DFT results

formula	symmetry	functional	result
Cs₃Ac₂US₆	C2/m, #12	r2SCAN+rVV10	calculated VBM–CBM gap 0.30 eV
MnPt₁₂Zn₃	P4/mmm, #123	r2SCAN	Fermi-level DOS projected onto Mn 3d orbitals (per eV per Mn atom) 0.26; Fermi-level DOS projected onto Pt 5d orbitals (per eV per Pt atom) 0.82; Fermi-level DOS projected onto Zn 3d orbitals (per eV per Zn atom) 0.015
CaScAu4	P4/mmm	r2SCAN	real part of the dielectric function at 633 nm 3.3; imaginary permittivity ε″ at 633 nm 13
Cs	Cmcm, #63	r2SCAN	Cs–Cs nearest-neighbor distance 5.58 angstrom